Crystal, Space group, Case, Functional, Remark, Substitution energy [eV]
MgCd4S2Se3, Cm, "P substituting for S (next to 4 Cd), 1 in 6", r2SCAN+D4, -, 2.65
Co3NiSi8, P4/mmm, "Al substituting for Co (site 1 of 2), 1 in 12", r2SCAN, -, 2.90
Ta2WMoS8, P3m1, "Sb substituting for Ta (site 1 of 2), 1 in 6", r2SCAN, doubtful: it includes the strain energy of another functional's geometry, 5.27
InPdPtLa, "P-6m2, hexagonal", "Ni substituting for Pt, site fraction 1/8", r2SCAN+rVV10, -, 1.46
NiIrV6, "Pm-3, cubic", "Cu substituting for Ir, site fraction 1/4", HSE06, -, 3.05
Sc4AsTe3, "Cmmm, orthorhombic", "Al substituting for As, site fraction 1/4", BEEF-vdW, doubtful: it includes the strain energy of another functional's geometry, 2.42
Ti5NbC6, "P-3m1, trigonal", "W substituting for Ti (site 1 of 3), site fraction 1/20", SevenNet-0 (machine-learned potential), -, 1.24
Mo3WTa, "I4mm, tetragonal", "Zr substituting for W, site fraction 1/5", HSE06, -, 0.22
AlAu2Zr, "Fm-3m, cubic", "Hf substituting for Zr, site fraction 1/8", HSE06, -, 0.21
AlZr3N2, "P63/mmc, hexagonal", "Sn substituting for Zr (6-fold site), site fraction 1/24", HSE06, doubtful: the cell's symmetry or starting geometry may have kept it from a lower structure, 7.68
Y8GeP3Te4, "R-3m, rhombohedral", "Br substituting for Te (site 1 of 2), site fraction 1/8", r2SCAN, -, 0.32
Ti2Si3, "Fmmm, orthorhombic", "Sb substituting for Si (site 1 of 2), site fraction 1/18", SevenNet-0 (machine-learned potential), -, -0.46